Computed values

GaAsSe<sub>4</sub> (space group I-4) (temperature: 900, bands: hse06, carriers: electrons, doping: 19) was studied in AMSET without the carriers' screening of phonons (r2SCAN's bands fitted to HSE06's, with spin-orbit coupling), where its AMSET electron drift mobility at T = 900 K equals 12 cm2/V·s, its electron drift mobility along the second-best axis at T = 900 K from AMSET equals 11 cm2/V·s, its ratio of POP to total scattering rate for electrons in the pristine crystal at T = 900 K equals 99 %, its intrinsic electron–polar-phonon scattering rate at 900 K equals 226.7 per ps, its electron mobility at n = 10¹⁹ cm⁻³ and 900 K (AMSET) equals 11 cm2/V·s and its electrical conductivity at an electron concentration of 10¹⁹ cm⁻³ and 900 K (AMSET) equals 18 S/cm.

Within AMSET without the carriers' screening of phonons (r2SCAN's bands fitted to HSE06's, with spin-orbit coupling), Mo<sub>4</sub>SiO<sub>8</sub> (space group F-43m) (temperature: 900, bands: hse06, carriers: electrons, doping: 19) is found to have an AMSET electron drift mobility at T = 900 K of 9 cm2/V·s, an electron drift mobility along the second-best axis at T = 900 K from AMSET of 9 cm2/V·s, a ratio of POP to total scattering rate for electrons in the pristine crystal at T = 900 K of 91 %, an intrinsic electron–polar-phonon scattering rate at 900 K of 153.3 per ps, an electron mobility at n = 10¹⁹ cm⁻³ and 900 K (AMSET) of 7 cm2/V·s and an electrical conductivity at an electron concentration of 10¹⁹ cm⁻³ and 900 K (AMSET) of 12 S/cm.

Na6LaSb3 (space group R-3m) (temperature: 900, bands: hse06, carriers: electrons, doping: 19) was studied in AMSET without the carriers' screening of phonons (r2SCAN's bands fitted to HSE06's, with spin-orbit coupling), where its AMSET electron drift mobility at T = 900 K equals 7 cm2/V·s, its electron drift mobility along the second-best axis at T = 900 K from AMSET equals 9 cm2/V·s, its ratio of POP to total scattering rate for electrons in the pristine crystal at T = 900 K equals 97 %, its intrinsic electron–polar-phonon scattering rate at 900 K equals 409.7 per ps, its electron mobility at n = 10¹⁹ cm⁻³ and 900 K (AMSET) equals 6 cm2/V·s and its electrical conductivity at an electron concentration of 10¹⁹ cm⁻³ and 900 K (AMSET) equals 10 S/cm.

Au<sub>3</sub>Ag<sub>3</sub>Ge<sub>10</sub>P<sub>12</sub> (space group C2) was studied in AMSET without the carriers' screening of phonons (r2SCAN's bands fitted to HSE06's, with spin-orbit coupling), where its AMSET electron drift mobility at T = 900 K equals 205 cm2/V·s, its maximum n-type power factor at 900 K (AMSET) equals 63.7 μW/(cm K²), its thermoelectric power from AMSET for 10¹⁹ electrons/cm³ at 900 K equals -366 μV K⁻¹, its peak n-type ZT at 900 K with an assumed lattice thermal conductivity equals 2.47, its electron drift mobility along the second-best axis at T = 900 K from AMSET equals 207 cm2/V·s and its intrinsic electron–polar-phonon scattering rate at 900 K equals 26.1 per ps.